DFT results

formula; case; method; remark; result
clean (110)-oriented In₀.₅Ga₀.₅As surface; "S atom (in F3S, which has no bond to the surface; bonded to 3 F) of reacted SF6 (split into F3S (with no bond to the surface), F (on In), F (on As) and F (on Ga)), adsorbate coverage of 0.69 per nm²"; r²SCAN ΔSCF on r²SCAN+rVV10 geometries; "its lab check passed, but had no case like this; the alloy is an ordered stand-in; other products may be lower; less sure, as electrons probably drifted into a level that the hole pulls down; a charge-transfer final state, so the main line may lie higher; functionals disagree widely"; binding energy E_b of the sulfur 2p3/2 level with respect to the vacuum level of the surface without adsorbates (calibrated to one measured line) 174.45 eV
β-Si₃N₄(10-10) termination carrying 4.5 NH₂ + 4.5 NH per nm²; "S atom (in SH; bonded to H, and to Si of the surface; donating an H bond to N) of the adsorbed product of the step NH2* + H2S → SH* + NH3, adsorbate coverage of 0.76 per nm²"; r²SCAN ΔSCF on r²SCAN+rVV10 geometries; "its lab check passed, but had no case like this; the product may have lower forms"; binding energy E_b of the sulfur 2p3/2 level with respect to the vacuum level of the surface without adsorbates (calibrated to one measured line) 166.06 eV
fluorinated m-HfO₂(001) with 7.6 bridging F/nm²; "S atom (bonded to 2 H, and to Hf of the surface; donating an H bond to O) of intact adsorbed H2S, adsorbate coverage of 0.95 per nm²"; HSE06 ΔSCF on r²SCAN+rVV10 geometries; "its lab check passed, but had no case like this; one of several forms of this termination; the surface is metastable, as it has a lower form"; binding energy E_b of the sulfur 2p3/2 level with respect to the vacuum level of the surface without adsorbates (calibrated to one measured line) 169.93 eV
bixbyite-phase Y₂O₃(111) after hydroxylation, with 3.1 OH/nm² in bridging positions; "S atom (in C2H5S; bonded to C, and to 2 Y of the surface) of reacted EtSH (split into C2H5S (on Y) and H (on O)), adsorbate coverage of 0.52 per nm²"; HSE06 ΔSCF on r²SCAN+rVV10 geometries; "its lab check passed, but had no case like this; other products may be lower"; binding energy E_b of the sulfur 2p3/2 level with respect to the vacuum level of the surface without adsorbates (calibrated to one measured line) 165.31 eV
amorphous Al₂O₃ film on amorphous InGaZnO₄; "added S atom (bonded to 2 Al at 2.21 to 2.43 Å and 2 In at 2.46 to 2.47 Å; 0.3 Å into the amorphous Al2O3 from the interface) at an O vacancy with added S (charge 0; 0.3 Å into the amorphous Al2O3 from the interface) in a stack"; PBEsol ΔSCF on HSE06 geometries; "atoms' shifts narrowly missed their lab check; one small model of the interface; includes a wider rearrangement of the stack"; core-level S 2p3/2 binding energy (on a scale that puts the mean O 1s line of the amorphous Al2O3 at 531 eV, calibrated to one measured line of each element) 161.94 eV
hydroxylated monoclinic ZrO₂ (-111) facet with 4.5 μ-OH groups per nm²; S atom (bonded to H and C, and to Zr of the surface) of intact adsorbed PhSH, adsorbate coverage of 0.75 per nm²; r²SCAN ΔSCF on r²SCAN+rVV10 geometries; "its lab check passed, but had no case like this; at best metastable, as a reacted form is lower"; binding energy E_b of the sulfur 2p3/2 level with respect to the vacuum level of the surface without adsorbates (calibrated to one measured line) 168.83 eV
clean (110)-oriented InAs surface; "S atom (in SH; bonded to H, and to In of the surface) of the adsorbed product of the step H2S → SH* + H* (H2S dissociates at a bond to H), adsorbate coverage of 0.64 per nm²"; PBEsol ΔSCF on r²SCAN+rVV10 geometries; "its lab check passed, but had no case like this; the product may have lower forms"; binding energy E_b of the sulfur 2p3/2 level with respect to the vacuum level of the surface without adsorbates (calibrated to one measured line) 166.07 eV
4H-SiC slab with a bare (11-20) face; S atom (bonded to H and C, and to Si of the surface) of intact adsorbed EtSH, adsorbate coverage of 0.93 per nm²; r²SCAN ΔSCF on r²SCAN+rVV10 geometries; "its lab check passed, but had no case like this; at best metastable, as a reacted form is lower"; binding energy E_b of the sulfur 2p3/2 level with respect to the vacuum level of the surface without adsorbates (calibrated to one measured line) 169.73 eV